{"compound": "monoclinic ZrO2", "space_group": "P21/c", "system": "Ta on Zr's site next to a vacancy of O, charge 0, spin 1/2, on the O site with 4 Zr at a mean 2.21 Å, about C1 symmetry, nucleus: Zr with 7 O at 2.04 to 2.27 Å, 3.58 Å from the atom with the most spin", "method": "DFT-HSE06", "remark": "hardly checked against measurements for such a metal; the isotropic part is numerically unsure by about 3 MHz; the isotropic part lacks core polarization", "smallest-magnitude principal value of the ⁹¹Zr hyperfine tensor [MHz]": -4.72, "⁹¹Zr hyperfine interaction tensor eigenvalue of second-largest magnitude [MHz]": -5.75, "A(⁹¹Zr) principal value (largest in magnitude) [MHz]": -6.40}
{"compound": "ordered Hf0.5Zr0.5O2", "space_group": "#7", "system": "vacant hafnium site next to tungsten incorporated on the hafnium sublattice, polar orthorhombic phase, Hf and Zr in alternate (001) planes, charge -3, spin 1/2, about C1 symmetry, nucleus: Zr with 7 O at 2.04 to 2.27 Å, 3.49 Å from the atom with the most spin", "method": "DFT-HSE06", "remark": "hardly checked against measurements for such a metal; the isotropic part is numerically unsure by about 3 MHz; the isotropic part lacks core polarization", "smallest-magnitude principal value of the ⁹¹Zr hyperfine tensor [MHz]": -5.27, "⁹¹Zr hyperfine interaction tensor eigenvalue of second-largest magnitude [MHz]": -5.91, "A(⁹¹Zr) principal value (largest in magnitude) [MHz]": -6.44}